Computed values

1. CoNi3Cu4 (P-4m2): PET-OMat-S (machine-learned potential) formation energy per atom 0.07 eV per atom
2. Ag$_{2}$CuAu$_{9}$ (C2/m): WC (remark: doubtful: it includes the strain energy of another functional's geometry) formation energy per atom -0.03 eV per atom
3. GeH$_{3}$BCl$_{5}$PPb (P2$_{1}$/m), at 1 GPa: r2SCAN+D3(BJ) average volume per atom 23.9 Å^3/atom
4. Cu$_{8}$Ga (I4/mmm): AM05 calculated energy band gap 0.00 eV
5. alpha-UCdO$_{4}$, +4.5% biaxial strain in the (0001) plane: DFT (LDA) (remark: doubtful) electron effective mass 4.40 m0
6. Mn5Rh (Amm2): DFT-r2SCAN average DOS within approximately ±0.2 eV of the Fermi level 1.187 states/eV per atom
7. Ta$_{8}$Si (I4/mmm): DFT-r2SCAN average DOS within approximately ±0.2 eV of the Fermi level 0.786 states/eV per atom
8. V$_{6}$CuCo (Pm$\bar{3}$): rev-vdW-DF2 (remark: doubtful: the average over energy may be far from the value at the Fermi level itself, and can even change the other way) average DOS within approximately ±0.2 eV of the Fermi level 1.109 states/eV per atom
9. InGa2Sc3N6 (Amm2), +2% biaxial strain in the (001) plane: DFT-PBEsol (remark: doubtful: the gap is so narrow that the bands may be inverted) directionally averaged hole effective mass (harmonic mean) 0.124 m0
10. InCuTiCl$_{6}$ (P312), +1.5% biaxial strain in the (0001) plane: DFT-r2SCAN average volume per atom 26.4 Å^3/atom
11. CdLaAu$_{2}$Zn$_{2}$ (P$\bar{3}$m1), +1.5% uniaxial strain along [11-20]: DFT-HSE06 calculated energy band gap 0.00 eV
12. Fe$_{3}$Al$_{2}$Si (P$\bar{3}$m1), +1% biaxial strain in the (0001) plane: r2SCAN+SOC average DOS within approximately ±0.2 eV of the Fermi level 0.780 states/eV per atom, largest atomic spin magnetic moment 0.746 μB, max. abs. orbital moment on a single atom 0.032 μB
13. Zr2NiAs2 (P63/mmc): PET-OMat-S (machine-learned potential) c$_{44}$ 75.58 GPa, Poisson's ratio (Voigt–Reuss–Hill average) 0.310, polycrystalline P-wave velocity 5.281 km/s, transverse wave speed c$_{T}$ in a polycrystalline solid 2.768 km/s, Θ$_{D}$ (elastic) 352.6 K
14. Li$_{2}$CoInF$_{7}$ (Ima2): DFT-r2SCAN largest atomic spin magnetic moment 2.750 μB
15. Ru$_{2}$PdSi$_{2}$ (P4/mbm): DFT-r2SCAN formation energy per atom -0.50 eV per atom
16. YSc$_{2}$Pd$_{3}$ (P4/mmm), +0.8% biaxial strain in the (001) plane: DFT-r2SCAN average volume per atom 19.2 Å^3/atom
17. VCoGe (Pnma), -0.8% biaxial strain in the (001) plane: DFT-r2SCAN distance from cobalt to the furthest atom in its first coordination sphere 2.886 angstrom, ε$_{⊥}$ (normal to the (001) plane) 0.686 %
18. Ti$_{6}$C$_{3}$N$_{2}$ (C2/m), -2% biaxial strain in the (010) plane: DFT-r2SCAN distance from carbon to the furthest atom in its first coordination sphere 2.173 angstrom, ε$_{⊥}$ (normal to the (010) plane) 1.078 %
19. Zr$_{2}$Ta$_{3}$Cr (R$\bar{3}$m), +1.2% uniaxial strain along [1-100]: rVV10 calculated energy band gap 0.00 eV
20. magnesium monosulfide (MgS) (Cmcm): rVV10 calculated E$_{g}$ (direct) 2.877 eV
21. C$_{14}$H$_{24}$N$_{2}$NiO$_{15}$P$_{4}$ (C2/c), at 1.5 GPa: rVV10 (remark: without LO-TO splitting) ω$_{max}$(Γ) 3255 1/cm
22. BaSr$_{2}$MgTe$_{4}$ (Imma): CAM-B3LYP calculated energy band gap 4.63 eV
23. Zr$_{2}$Ta$_{2}$NbFe (C2/m): DFT-PBEsol calculated energy band gap 0.00 eV
24. CaPdPO$_{6}$ (P312): SevenNet-0 (machine-learned potential) formation energy per atom -1.60 eV per atom
25. CaGeS$_{2}$O$_{8}$ (R$\bar{3}$m): MACE-MPA-0 (machine-learned potential) average volume per atom 12.8 Å^3/atom
26. VAl$_{2}$Fe (I4/mmm): DFT-r2SCAN net magnetic moment μ 0.92 Bohr magnetons per atom
27. PbHg$_{2}$ZnTe$_{4}$ (R3m): mBEEF (remark: doubtful: the gap is so narrow that the bands may be inverted) electron effective mass 0.08 m0
28. ψ-Au$_{3}$In$_{2}$: MACE-MPA-0 (machine-learned potential) average volume per atom 22.1 Å^3/atom
29. Al2PAs (P-3m1): PBEsol+D3(BJ) average DOS within approximately ±0.4 eV of the Fermi level 0.195 states/eV per atom
30. MnCo3 (P63/mmc): MEAM (force field) energy relative to the R$\bar{3}$m phase -2.05 meV/atom
31. Sc$_{3}$Ti$_{5}$C$_{8}$ (R$\bar{3}$m), on the lattice of Sc3Ti5N8: DFT-PBEsol average DOS within approximately ±0.4 eV of the Fermi level 0.328 states/eV per atom
32. Ni$_{6}$CoSi$_{7}$ (P4/mmm), -1.5% biaxial strain in the (100) plane: DFT-HSE06 average DOS within approximately ±0.4 eV of the Fermi level 0.214 states/eV per atom, average in-plane stress (σ$_{xx}$ + σ$_{yy}$)/2 (tensile > 0) -0.441 GPa